Simulation summary

compound & case & functional & remark & result \\
\hline
the gas-phase ligand exchange Pt(acac)2 + SiH2Cl2 → PtH(acac) + SiHCl2OC(CH3)(CHC(CH3)(O)) & acac: acetylacetonate & ωB97X-D3(BJ) & - & activation entropy at 298 K and 1 bar (from separated reactants, singlet path) -158.5 J/(mol K); zero-point contribution to the activation enthalpy (from separated reactants, singlet path) -0.5 kJ/mol \\
gas-phase abstraction from Ta(CH₃)₃Cl₂ by atomic oxygen to form Ta(CH₂)(CH₃)₂Cl₂ and OH & - & ωB97X-D3(BJ) & - & activation entropy at 298 K and 1 bar (from separated reactants, triplet path) -111.4 J/(mol K); zero-point contribution to the activation enthalpy (from separated reactants, triplet path) -11.1 kJ/mol \\
the gas-phase protolysis Ru(CH3)Cp(CO)2 + N2H4 → Ru(NH2NH)(CH3)(CO)2 + CpH & - & ωB97X-D3(BJ) & - & activation entropy at 298 K and 1 bar (from separated reactants, singlet path) -176.0 J/(mol K); zero-point contribution to the activation enthalpy (from separated reactants, singlet path) -8.6 kJ/mol \\
gas-phase reaction WO(NH₂)₃F + NH₃ → WO(NH₂)₄ + HF & - & ωB97X-D3(BJ) & - & activation entropy at 298 K and 1 bar (from separated reactants, singlet path) -145.0 J/(mol K); zero-point contribution to the activation enthalpy (from separated reactants, singlet path) 2.7 kJ/mol \\
gas-phase reaction Sr(OEt)2 → Sr(OH)(OEt) + C2H4 & - & PBE0-D3(BJ) & not checked against measurements & activation entropy at 298 K and 1 bar (one step) 1 J/(mol K) \\
the gas-phase oxidative addition Mo(CH2CHCHCH2)2 + SiH2Cl2 → Mo(CH2CHCHCH2)2(SiH2Cl)Cl & - & ωB97X-D3(BJ) & - & activation entropy at 298 K and 1 bar (from separated reactants, triplet path) -189.5 J/(mol K); zero-point contribution to the activation enthalpy (from separated reactants, triplet path) 7.3 kJ/mol \\
gas-phase protolysis Pt(CH3)(cod)F + HF → Pt(cod)F2 + CH4 & cod: 1,5-cyclooctadiene & ωB97X-D3(BJ) & - & activation entropy at 298 K and 1 bar (from separated reactants, singlet path) -151.9 J/(mol K); zero-point contribution to the activation enthalpy (from separated reactants, singlet path) -1.6 kJ/mol \\
gas-phase reaction SiF3(NEt2) → SiF3(NHEt) + C2H4 & - & PBE0-D3(BJ) & not checked against measurements & activation entropy at 298 K and 1 bar (one step) 6 J/(mol K) \\
gas-phase protolysis ScCp2Cl + HCOOH → Sc(HCOO)Cp2 + HCl & - & ωB97X-D3(BJ) & - & activation entropy at 298 K and 1 bar (from separated reactants, singlet path) -188.2 J/(mol K); zero-point contribution to the activation enthalpy (from separated reactants, singlet path) -6.3 kJ/mol \\
gas-phase oxidative addition Rh(MeCp) + CH3OH → RhH(CH3O)(MeCp) & - & ωB97X-D3(BJ) & - & activation entropy at 298 K and 1 bar (from separated reactants, singlet path) -187.6 J/(mol K); zero-point contribution to the activation enthalpy (from separated reactants, singlet path) -6.9 kJ/mol \\
gas-phase protolysis Ta(N(CH₃)₂)5 + N₂H₄ → Ta(N(CH₃)₂)4(NH₂NH) + HN(CH₃)₂ & - & ωB97X-D3(BJ) & - & activation entropy at 298 K and 1 bar (from separated reactants, singlet path) -193.8 J/(mol K); zero-point contribution to the activation enthalpy (from separated reactants, singlet path) -0.1 kJ/mol \\
the gas-phase insertion SiCl(CH3)3 + SiF2 → CH3Si(CH3)2SiClF2 & - & ωB97X-D3(BJ) & - & activation entropy at 298 K and 1 bar (from separated reactants, singlet path) -171.5 J/(mol K); zero-point contribution to the activation enthalpy (from separated reactants, singlet path) 4.7 kJ/mol \\
the gas-phase protolysis SiCl3NH2 + NH3 → SiCl2(NH2)2 + HCl & - & ωB97X-D3(BJ) & - & activation entropy at 298 K and 1 bar (from separated reactants, singlet path) -163.9 J/(mol K); zero-point contribution to the activation enthalpy (from separated reactants, singlet path) 9.5 kJ/mol \\
gas-phase reaction Al(Me-amd)Cl2 → Al(CH3)Cl2 + CH3NCNCH3 & Me-amd: N,N'-dimethylacetamidinate & PBE0-D3(BJ) & the same calculation in ωB97M-V missed its lab check on main-group barriers; the saddle lies below the separated products; a bond opens before this saddle, over an unknown barrier & activation entropy at 298 K and 1 bar (one step) 10 J/(mol K) \\
gas-phase reaction MoH2Cp2 + Si(NH2)4 → MoH2(NH2)Cp + Si(NH2)3(cyclo[CHCHCHCHCH]) & second reactant: a molecular model of an amino group; surface modeled: silicon nitride & ωB97X-D3(BJ) & another of the model's groups binds in the highest saddle, which may lie too low & activation entropy at 298 K and 1 bar (from separated reactants, singlet path) -184.0 J/(mol K); zero-point contribution to the activation enthalpy (from separated reactants, singlet path) 7.7 kJ/mol \\
gas-phase reaction SiCl(CH₃)₃ + CH₃SH → Si(CH₃)₃(SCH₃) + HCl & - & ωB97X-D3(BJ) & - & activation entropy at 298 K and 1 bar (from separated reactants, singlet path) -168.5 J/(mol K); zero-point contribution to the activation enthalpy (from separated reactants, singlet path) 6.0 kJ/mol \\
the gas-phase protolysis SiBr4 + PH3 → PH2SiBr3 + HBr & - & ωB97X-D3(BJ) & - & activation entropy at 298 K and 1 bar (from separated reactants, singlet path) -137.3 J/(mol K); zero-point contribution to the activation enthalpy (from separated reactants, singlet path) 1.9 kJ/mol \\
gas-phase reaction Ta(CH₃)₃Cl₂ + CH₃CH₂OH → Ta(CH₃CH₂O)(CH₃)₃Cl + HCl & - & ωB97X-D3(BJ) & - & activation entropy at 298 K and 1 bar (from separated reactants, singlet path) -182.2 J/(mol K); zero-point contribution to the activation enthalpy (from separated reactants, singlet path) -5.4 kJ/mol \\
gas-phase protolysis TaH3Cp2 + HBr → TaH2Cp2Br + H2 & - & ωB97X-D3(BJ) & - & activation entropy at 298 K and 1 bar (from separated reactants, singlet path) -123.5 J/(mol K); zero-point contribution to the activation enthalpy (from separated reactants, singlet path) 4.3 kJ/mol \\
metathesis reaction RhCl₃ + SiH₂I₂ → RhCl₂I + SiH₂ClI in the gas phase & - & ωB97X-D3(BJ) & a ground state's spin is unsure & activation entropy at 298 K and 1 bar (from separated reactants, singlet path) -194.8 J/(mol K); zero-point contribution to the activation enthalpy (from separated reactants, singlet path) 3.4 kJ/mol \\
gas-phase reaction Nb(CH₃O)F₄ + CH₃OH → Nb(CH₃O)₂F₃ + HF & - & ωB97X-D3(BJ) & - & activation entropy at 298 K and 1 bar (from separated reactants, singlet path) -172.8 J/(mol K); zero-point contribution to the activation enthalpy (from separated reactants, singlet path) -2.1 kJ/mol \\
gas-phase abstraction Ir(EtCp)(CO)2 + H → Ir(cyclo[C(CHCH3)CHCHCHCH])(CO)2 + H2 & - & ωB97X-D3(BJ) & - & activation entropy at 298 K and 1 bar (from separated reactants, doublet path) -99.5 J/(mol K); zero-point contribution to the activation enthalpy (from separated reactants, doublet path) -6.9 kJ/mol \\
gas-phase reaction TaCl₄F + HF → TaCl₃F₂ + HCl & - & ωB97X-D3(BJ) & - & activation entropy at 298 K and 1 bar (from separated reactants, singlet path) -138.7 J/(mol K); zero-point contribution to the activation enthalpy (from separated reactants, singlet path) -3.2 kJ/mol \\
gas-phase reaction Pt(CH₃)Cl(CO)₂ + HCl → PtCl₂(CO)₂ + CH₄ & - & ωB97X-D3(BJ) & - & activation entropy at 298 K and 1 bar (from separated reactants, singlet path) -143.5 J/(mol K); zero-point contribution to the activation enthalpy (from separated reactants, singlet path) 0.2 kJ/mol \\
gas-phase abstraction by NH₂ from Cu(iPr-amd), giving Cu(CH₃CH(CH₃)NC(CH₂)NCH(CH₃)CH₃) and NH₃ & iPr-amd: N,N'-diisopropylacetamidinate & ωB97X-D3(BJ) & - & activation entropy at 298 K and 1 bar (from separated reactants, doublet path) -178.4 J/(mol K); zero-point contribution to the activation enthalpy (from separated reactants, doublet path) 4.5 kJ/mol \\
gas-phase conversion of SiH₂I₂ to SiH₂ISiCl₃ via silylation by Si₂Cl₆ with release of SiCl₃I & - & ωB97X-D3(BJ) & - & activation entropy at 298 K and 1 bar (from separated reactants, singlet path) -180.9 J/(mol K); zero-point contribution to the activation enthalpy (from separated reactants, singlet path) -0.6 kJ/mol \\
gas-phase reaction Ta(CH₃O)(CH₃)₂Cl₂ + CH₃OH → Ta(CH₃O)₂(CH₃)Cl₂ + CH₄ & - & ωB97X-D3(BJ) & - & activation entropy at 298 K and 1 bar (from separated reactants, singlet path) -190.1 J/(mol K); zero-point contribution to the activation enthalpy (from separated reactants, singlet path) -1.6 kJ/mol \\
the gas-phase protolysis RhCl3 + CH3C(O)OH → Rh(CH3C(O)O)Cl2 + HCl & - & ωB97X-D3(BJ) & a ground state's spin is unsure & activation entropy at 298 K and 1 bar (from separated reactants, singlet path) -180.8 J/(mol K); zero-point contribution to the activation enthalpy (from separated reactants, singlet path) -9.2 kJ/mol \\
the gas-phase abstraction Si(CH3)4 + H → Si(CH2)(CH3)3 + H2 & - & ωB97X-D3(BJ) & - & activation entropy at 298 K and 1 bar (from separated reactants, doublet path) -74.6 J/(mol K); zero-point contribution to the activation enthalpy (from separated reactants, doublet path) -5.9 kJ/mol \\
the gas-phase ligand exchange SiHCl3 + BBr3 → SiHBrCl2 + BBr2Cl & - & ωB97X-D3(BJ) & - & activation entropy at 298 K and 1 bar (from separated reactants, singlet path) -173.5 J/(mol K); zero-point contribution to the activation enthalpy (from separated reactants, singlet path) 1.6 kJ/mol \\
gas-phase reaction TaHF₄ + H₂ → TaH₂F₃ + HF & - & ωB97X-D3(BJ) & - & activation entropy at 298 K and 1 bar (from separated reactants, singlet path) -116.7 J/(mol K); zero-point contribution to the activation enthalpy (from separated reactants, singlet path) 12.7 kJ/mol \\
vapor-phase conversion of MoI₄ to Mo(N(CH₃)₂)I3 by protonolysis with HN(CH₃)₂ (byproduct HI) & - & ωB97X-D3(BJ) & - & activation entropy at 298 K and 1 bar (from separated reactants, triplet path) -146.2 J/(mol K); zero-point contribution to the activation enthalpy (from separated reactants, triplet path) -13.8 kJ/mol \\